| Formula | Space group | Case | Theory | Result |
|---|---|---|---|---|
| monoclinic ClNbO$_{4}$ | Pc | - | r2SCAN+rVV10 | lowest optical vibration 75 cm⁻¹; highest vibration at Γ, with the longitudinal shift 961 cm⁻¹; total width of the hyperbolic ranges 551 cm⁻¹; lowest polar vibration 75 cm⁻¹ |
| orthorhombic ClIPb | Pnma | - | r2SCAN+rVV10 | volume 30.1 Å³/atom |
| BaZrGe3O9 | P-6c2 | - | r²SCAN | theoretical least direct gap 4.56 eV |
| rhombohedral O$_{2}$RbTl | R$\bar{3}$m | carriers: electrons | a model fitted to full electron-phonon transport (PBEsol, on bands fitted to HSE06's) | best power factor with electrons, as a mean over directions, by a model fitted to full matrix elements 3.4 μW/(cm K²) |
| rhombohedral AsF$_{6}$Li | R$\bar{3}$ | - | Boltzmann equation in r2SCAN | share of the lattice thermal conductivity that is tunnelling between modes at 300 K by the Boltzmann equation in r2SCAN 17 %; mean lattice thermal conductivity at 300 K by the Boltzmann equation in r2SCAN 1.93 W/(m K) |
| monoclinic Ba$_{2}$GaTl$_{3}$ | P2$_{1}$/m | - | r²SCAN | net moment 0.00 μB/atom |
| δ-AlHO$_{2}$ | Pmn2$_{1}$ | - | DD-r2SCANH | excess of the least direct gap over the band gap by DD-r2SCANH 0.00 eV |
| tetragonal CaGe$_{2}$Pt$_{2}$ | I4/mmm | - | r²SCAN | energy of formation -0.78 eV/atom |
| MnBiS₂Br | #12 | - | r2SCAN+rVV10 | largest atomic moment 4.35 μB; magnetisation 0.00 T; lead of parallel spins over the best other order -30 meV per magnetic atom |
| K2CaGeCl6 | Fm-3m | start: r²SCAN | GW (G0W0 from r2SCAN) | theoretical band gap 6.09 eV |
| orthorhombic CdCs$_{2}$Sn$_{4}$ | Imm2 | - | r2SCAN+rVV10 | energy of formation -0.23 eV/atom |
| tetragonal MoPtS | P4/nmm | - | r2SCAN+rVV10 | volume 15.9 Å³/atom |
| tetragonal AsSiTa | P4/nmm | - | phonons alone in PBEsol, at 300 K | mean free path of electrons at 300 K 9.4 nm |
| cubic O$_{2}$Zr | - | - | r²SCAN | net moment 0.00 μB/atom |
| Hf2AuC | P63/mmc | - | r²SCAN | energy of formation -0.78 eV/atom |
| cubic C$_{4}$Hf$_{3}$Sc | Pm$\bar{3}$m | - | isotropic Eliashberg theory in PBEsol | superconducting temperature by isotropic Eliashberg theory 0.0 K |
| cubic CdHgLi$_{2}$ | F$\bar{4}$3m | - | isotropic Eliashberg theory in PBEsol | superconducting temperature by isotropic Eliashberg theory 0.7 K |
| ThRu2P2 | I4/mmm | - | PBEsol with the coupling to phonons | Sommerfeld coefficient γ 6.84 mJ/(mol K²) |
| CaMg4Hg | Cmmm | - | PBEsol | density 3.93 g/cm³; states at Fermi level 0.49 per eV per atom |
| tetragonal SeTa$_{2}$ | P4/nmm | - | vdW-DF3-opt2 | density 12.98 g/cm³; energy above competing phases -9 meV/atom; states at Fermi level 0.67 per eV per atom |
| B2 IrSc | Pm$\bar{3}$m | - | r²SCAN | phonon-limited resistivity at 300 K 3.1 μΩ cm |
| rhombohedral CrInS$_{3}$ | R3c | - | r2SCAN+rVV10 | volume 19.2 Å³/atom |
| tetragonal NaSTl | P4/nmm | - | HSE06 | theoretical band gap 1.95 eV |
| rhombohedral BiIMg$_{2}$ | R$\bar{3}$m | - | r²SCAN | volume 32.0 Å³/atom |